CoAuIn [Imma] | BLYP | formation energy: 0.13 eV/atom
SrPd2GaP [I4mm] | r2SCAN meta-GGA | formation energy: -0.86 eV/atom
BaZnO2 [P3_121] | GGA-PBEsol | formation energy: -2.10 eV/atom
MgZn2SbS4 [I-42m] | HSE06 hybrid DFT | formation energy: -0.59 eV/atom
ScYTl2Te3S [Pm] | WC | formation energy: -1.15 eV/atom
Hg7Se2Te5 [R3m] | PET-MAD-S 1.6 (machine-learned potential) | formation energy: -0.22 eV/atom
Ti5Pd [Cmmm] | r2SCAN meta-GGA | formation energy: -0.18 eV/atom
NaRbKAs [F-43m] | r2SCAN meta-GGA | formation energy: -0.28 eV/atom